Task: estimate the DFT (r2SCAN) result for NdRuAsO [P4/nmm, no. 129] (remark: 4f levels left out).
Answer: calculated band gap 0.00 eV

Q: What does DFT (r2SCAN) give for Zr2PtAl3 [P63/mmc]?
A: The largest atomic moment is 0.30 μB, the magnetisation is 0.00 T, the size of the spin polarisation at Fermi level is 0.00 % and the lead of parallel spins over the best other order is -4 meV per magnetic atom.

Task: estimate the DFT (r2SCAN) result for LaAl11 [I41/amd].
Answer: volume 18.1 Å³/atom

Q: What does DFT (r2SCAN) give for CaGaP [P4/nmm, no. 129]?
A: The volume is 23.4 Å³/atom.